* gaseous RuOF4⁻, doublet, anion of: tetrafluorooxoruthenium: ωB97X-D3(BJ) (remark: a ground state's spin is unsure) ∠(F–Ru–O)_max 116 °